Simulation summary

Q: What does RPBE on rescaled rev-vdW-DF2 geometries give for Al in place of one Ru atom 4.2 Å below the Al/Ru-terminated RuAl(110) surface (remark: the same calculation in rev-vdW-DF2 missed its lab check on pure metals)?
A: The substitutional formation energy E_form (Al supplied by solid aluminum, Ru removed to solid ruthenium) is 0.27 eV.

Q: What does TASK on r²SCAN geometries give for 4H-SiC:Ga (P63mc, [Ga] = 1.3×10²¹ cm⁻³, 2.78% of C sites) (neutral dopant in a periodic supercell, hexagonal site with 4 Si neighbors, undoped r2SCAN lattice parameters, 3m site symmetry, without SOC) (remark: not checked against measurements; another form is close in energy, and other methods may prefer it; the valence band edge is ill-defined)?
A: The computed mean energy of the minority-spin Ga p level in the gap (above the valence band edge) is 1.08 eV, the computed bottom of the minority-spin Ga p level in the gap (above the valence band edge) is 0.57 eV, the computed top of the minority-spin Ga p level in the gap (above the valence band edge) is 1.79 eV, the filling of the minority-spin Ga p level in the gap is 68 % and the share on Ga of the minority-spin Ga p level in the gap is 32 %.

Q: What does ωB97M-V//ωB97X-D3(BJ) give for the gas-phase reaction WCl5 + cyclo[NHSiH2NHSiH2] → W(cyclo[NSiH2NHSiH2])Cl4 + HCl (second reactant: a molecular model of a silazane ring of two Si; surface modeled: silicon nitride) (remark: not checked against measurements; a structure keeps a stray imaginary mode; strong spin-orbit coupling is left out)?
A: The enthalpic barrier at 298 K from infinitely separated reactants along the doublet reaction path is -17.2 kJ mol⁻¹.

Q: What does ωB97M-V//ωB97X-D3(BJ) give for the gas-phase ion-pair formation e⁻ + SiI(OMe) → Si(OMe)⁺ + I⁻ + e⁻ (remark: not checked against measurements)?
A: The E_th (thermochemical, 0 K) is 6.25 eV.

Task: estimate the GGA-PBEsol result for anatase-type TiO₂ doped with 1 Ti-site Al and 1 O-site F per 16 formula units (zero-stress geometry in Pm, lowest-energy atomic arrangement found, directions of the perfect anatase cell, taking a ≤ b) (remark: not checked against measurements).
Answer: lattice parameter along the a axis 3.765 Å, unit-cell edge length b 3.767 Å, unit-cell edge length c 9.530 Å and unit-cell volume per formula unit (V/Z) 33.79 Å3

Q: What does r²SCAN+rVV10 give for the band of the bend of SiH bonded to Ge and two Si (2 modes per cell) at the reacting site after the step Cl* + H* → HCl(g) (with one atom from each of two neighbouring top atoms that aren't dimerised (SiH-Cl and GeH-H); each site atom also has an outer H) on otherwise H-terminated Si(001)-2×1 (in-plane cell area of 2.4 nm²) (remark: the product may have lower forms)?
A: The intensity-weighted band center in the harmonic approximation is 620 cm-1 and the harmonic frequency ω of the deuterated analog (D for H) is 460 cm-1.

Task: estimate the ωB97M-V//ωB97X-D3(BJ) result for the electron-attachment-induced fragmentation of vapor-phase MnOBr₂ into MnOBr⁻ and neutral Br (remark: not checked against measurements).
Answer: E_th (thermochemical, 0 K) -0.66 eV

Q: What does ωB97M-V//ωB97X-D3(BJ) give for the gas-phase ion-pair formation e⁻ + BCl3(OMe2) → BCl2(OMe2)⁺ + Cl⁻ + e⁻ (remark: not checked against measurements)?
A: The E_th (thermochemical, 0 K) is 6.54 eV.